## Sc3ZrNi2 in Pmc21, No. 26
r²SCAN results
imaginary part of the dielectric constant due to interband transitions at 0.5 eV: 56
imaginary part of the dielectric constant due to interband transitions at 0.75 eV: 32
imaginary part of the dielectric constant due to interband transitions at 1 eV: 24
imaginary part of the dielectric constant due to interband transitions at 1.25 eV: 22
imaginary part of the dielectric constant due to interband transitions at 1.5 eV: 21
imaginary part of the dielectric constant due to interband transitions at 2 eV: 19

## Nb6MoZn in I4/mmm
r²SCAN results
imaginary part of the dielectric constant due to interband transitions at 3 eV: 17
imaginary part of the dielectric constant due to interband transitions at 5 eV: 14

## CaNiGa in Pnma
r²SCAN results
imaginary part of the dielectric constant due to interband transitions at 0.5 eV: 52
imaginary part of the dielectric constant due to interband transitions at 0.75 eV: 44
imaginary part of the dielectric constant due to interband transitions at 1 eV: 37
imaginary part of the dielectric constant due to interband transitions at 1.25 eV: 29
imaginary part of the dielectric constant due to interband transitions at 1.5 eV: 24
imaginary part of the dielectric constant due to interband transitions at 2 eV: 11

## Zr2Co2Ga in Immm, No. 71
r²SCAN results
imaginary part of the dielectric constant due to interband transitions at 3 eV: 16
imaginary part of the dielectric constant due to interband transitions at 5 eV: 10

## ScHfTi in Cmcm, No. 63
r²SCAN results
imaginary part of the dielectric constant due to interband transitions at 0.5 eV: 58
imaginary part of the dielectric constant due to interband transitions at 0.75 eV: 43
imaginary part of the dielectric constant due to interband transitions at 1 eV: 33
imaginary part of the dielectric constant due to interband transitions at 1.25 eV: 26
imaginary part of the dielectric constant due to interband transitions at 1.5 eV: 22
imaginary part of the dielectric constant due to interband transitions at 2 eV: 27

## Pd4Cu3Ga in I4/mmm, No. 139
r²SCAN results
imaginary part of the dielectric constant due to interband transitions at 3 eV: 10
imaginary part of the dielectric constant due to interband transitions at 5 eV: 5.4

## SrIrAs in I41md, No. 109
r²SCAN results
imaginary part of the dielectric constant due to interband transitions at 3 eV: 6.4
imaginary part of the dielectric constant due to interband transitions at 5 eV: 3.9

## Hf5Ru6In in Immm, No. 71
r²SCAN results
imaginary part of the dielectric constant due to interband transitions at 0.5 eV: 23
imaginary part of the dielectric constant due to interband transitions at 0.75 eV: 15
imaginary part of the dielectric constant due to interband transitions at 1 eV: 16
imaginary part of the dielectric constant due to interband transitions at 1.25 eV: 23
imaginary part of the dielectric constant due to interband transitions at 1.5 eV: 26
imaginary part of the dielectric constant due to interband transitions at 2 eV: 20